Calculations on neutral antisite W on the Nb sublattice (site 3 of 3) in a sheet of Nb3 Se8 W1 (calculated in a cell of 36 atoms) with GFN1-xTB (tight binding) yield a DOS within ~0.4 eV of EF of 0.835 states/eV per atom.
With DFT-PBEsol, we obtain for the neutral Ti vacancy in rhombohedral Cl6 Li1 Ti1 Tl2 (R-3) (calculated in a cell of 40 atoms) a DOS within ~0.4 eV of EF of 0.007 states/eV per atom, a total spin magnetic moment of the cell of 0.000 μ_B and a largest on-site spin moment of 0.000 μ_B.
Calculations on substitutional Ir on the Pt site in tetragonal Pt1 Si2 Zr2 (P4/mbm) (1 out of 6) with r2SCAN+SOC yield a DOS within ~0.4 eV of EF of 0.407 states/eV per atom.
Calculations on substitutional Pt on the Fe site (next to 3 Fe and 5 Si) in cubic Fe11 Si5 (Pm-3m) (1 out of 22) with OFR2 yield a DOS within ~0.4 eV of EF of 0.762 states/eV per atom, a spin polarization near EF of 19.89 %, a total spin magnetic moment of the cell of 28.59 μ_B and a largest on-site spin moment of 2.721 μ_B.
Calculations on neutral antisite Zr on the Fe sublattice in rhombohedral Al3 Fe1 Zr2 (R-3m) (calculated in a cell of 24 atoms) with HSEsol yield a DOS within ~0.4 eV of EF of 0.434 states/eV per atom and a largest on-site spin moment of 2.909 μ_B.
Calculations on substitutional Si on the In site in hexagonal C2 In1 Mg1 Zr4 (P-6m2) (1 out of 4) with DFT-PBEsol yield a DOS within ~0.4 eV of EF of 0.549 states/eV per atom.
With r2SCAN+D3(BJ), we obtain for tetragonal Cu1 Rh2 Zr1 (P4/mmm) a DOS within ~0.4 eV of EF of 0.769 states/eV per atom.
With rMS-RPBEl, we obtain for substitutional Zn on the Ag site in tetragonal Ag2 Mo5 (I4/mmm) (25% Zn-doped) a DOS within ~0.4 eV of EF of 0.781 states/eV per atom.
With DFT-PBEsol, we obtain for substitutional Al on the Ga site in tetragonal Ga1 Ru2 W1 (P4/mmm) (1 out of 8) a DOS within ~0.4 eV of EF of 0.597 states/eV per atom.
Calculations on rhombohedral Ba2 Li1 O6 Ru1 (R-3m) with DFT (r2SCAN) yield a DOS within ~0.4 eV of EF of 0.384 states/eV per atom, a spin polarization near EF of 73.30 % and a largest on-site spin moment of 0.683 μ_B.
Calculations on trigonal Te6 Ti2 Zr1 (P-31m) with hybrid DFT (HSE06) yield a DOS within ~0.4 eV of EF of 0.250 states/eV per atom.
Calculations on substitutional Yb on the Ba site in cubic BaNbO3 (1 out of 8) with DFT-PBEsol (remark: doubtful) yield a DOS within ~0.4 eV of EF of 0.402 states/eV per atom.
With r2SCAN+rVV10, we obtain for substitutional Mg on the Ti site (10-fold site) in tetragonal Cu4 Ti3 (I4/mmm) (1 out of 15) a DOS within ~0.4 eV of EF of 0.495 states/eV per atom, a spin polarization near EF of 2.54 %, a total spin magnetic moment of the cell of 0.970 μ_B and a largest on-site spin moment of 0.207 μ_B.
Calculations on Mn substituting for Cu in CoAg2Cu (Pmm2) (25% Mn) with DFT-PBEsol yield a DOS within ~0.4 eV of EF of 0.787 states/eV per atom, a spin polarization near EF of -57.57 %, a total spin magnetic moment of the cell of 10.11 μ_B and a largest on-site spin moment of 3.587 μ_B.
Calculations on tetragonal C1 N2 Ti6 (P4_2/mnm) with hybrid DFT (HSE06) yield a DOS within ~0.4 eV of EF of 0.363 states/eV per atom.
With r2SCAN+SOC, we obtain for La substituting for Ba in Ba2CuO3 (Immm) (1 in 10) (remark: doubtful: the average over energy may be far from the value at the Fermi level itself, and can even change the other way) a DOS within ~0.4 eV of EF of 0.159 states/eV per atom.
With TM, we obtain for Nb substituting for Al (site 3 of 5) in TiAl3 (I4/mmm) (4.17% Nb) a DOS within ~0.4 eV of EF of 0.426 states/eV per atom.
Calculations on NiPtAg4Cu10 (Pm) with DFT (r2SCAN) yield a DOS within ~0.4 eV of EF of 0.371 states/eV per atom and an E_mix (ref. NiAg2Cu5 and PtAg2Cu5, both R3m) of -11.09 meV/atom.
With MS-B86bl, we obtain for neutral interstitial Hf in tetragonal Fe2 Hf3 In1 (P4/mmm) (calculated in a cell of 24 atoms) a DOS within ~0.4 eV of EF of 0.594 states/eV per atom.
With rev-vdW-DF2, we obtain for substitutional Ru on the Ti site (7-fold site) in tetragonal Se4 Ti5 (I4/m) (1 out of 15) a DOS within ~0.4 eV of EF of 0.727 states/eV per atom.
With mBEEF, we obtain for tetragonal Mg1 P2 Pd5 Y1 (P4/mmm) a DOS within ~0.4 eV of EF of 0.247 states/eV per atom.
Calculations on a neutral Sb-on-Sc antisite in SrScSb (I4/mmm) (30-atom cell) with MS-PBEl yield a DOS within ~0.4 eV of EF of 0.759 states/eV per atom.
With DFT-PBEsol, we obtain for Fe9Se7S (F-43m) (remark: doubtful) a DOS within ~0.4 eV of EF of 0.945 states/eV per atom, a spin polarization near EF of -55.04 %, a largest on-site spin moment of 1.826 μ_B and an E_mix (ref. Fe9Se8 and Fe9S8, both Fm-3m) of 11.84 meV/atom.
With hybrid DFT (HSE06), we obtain for tetragonal Ca1 Ga4 (I4/mmm) a DOS within ~0.4 eV of EF of 0.208 states/eV per atom.